Calculated properties

LaScPd (space group P4/nmm) was studied in r2SCAN meta-GGA, where its density equals 6.35 g/cm³, its energy above competing phases equals 7 meV/atom and its states at Fermi level equals 1.09 per eV per atom.
Within r2SCAN meta-GGA, YbMg2Bi2 (space group P-3m1) is found to have a free path beyond which half of the heat is carried at 300 K by the Boltzmann equation in r2SCAN of 21.2 nm and a share of the heat-carrying phonons' scattering that is by four-phonon collisions at 300 K by the Boltzmann equation in r2SCAN of 25.1 %.
Within r2SCAN+U, CaMn2SnO6 (space group P21) (remark: the magnetic order is undecided) is found to have a net moment of 0.80 μB per atom.
NaGaSi2O6 (space group C2/c) was studied in Boltzmann equation in r2SCAN, where its share of the lattice thermal conductivity that is tunnelling between modes at 300 K by the Boltzmann equation in r2SCAN equals 7.46 %, its ratio of the best direction's lattice thermal conductivity to the worst's at 300 K by the Boltzmann equation in r2SCAN equals 1.66, its lattice thermal conductivity in its worst direction at 300 K by the Boltzmann equation in r2SCAN equals 5.59 W/(m K), its mean width of the phonons, as a share of their frequency, at 300 K by the Boltzmann equation in r2SCAN equals 1.68 % and its mean lattice thermal conductivity in r2SCAN at 300 K equals 6.9 W/(m K).